La4Pt2Cu3Ag3 (space group Fmm2, orthorhombic) by r2SCAN+rVV10 (remark: doubtful: the cell and its end members may not have kept one structure) => energy of mixing from La2PtCu3 and La2PtAg3 in the Pmm2 structure 17.99 meV/atom
La4Pt2CuAg5 (space group Fmm2, orthorhombic) by HSE06 (remark: doubtful: the cell and its end members may not have kept one structure) => energy of mixing from La2PtCu3 and La2PtAg3 in the Pmm2 structure 15.38 meV/atom